Computed values

FeCu2Al4 (101) surface in I4/mmm, 11.5 Å thick layer
functional: WC
workfunction: 4.36 eV

Ti3In, film, in (10-10) orientation,, ~10 Å thick
functional: DFT (LDA)
remark: doubtful: the cells may differ in a second way, such as a distortion that only some of them made, so their differences needn't come from the stated change
workfunction: 4.37 eV